Calculated properties

Calculations on a (10-10)-oriented trigonal La-Pd-Al compound La2PdAl6 surface (P-3m1, trigonal) (film thickness 5.2 Å) with hybrid DFT (HSE06) yield a calculated bandgap of 0.00 eV. With DFT (r2SCAN), we obtain for the (10-10) surface of Ga6P5As (P31m) (5.8 Å film) a calculated bandgap of 1.30 eV.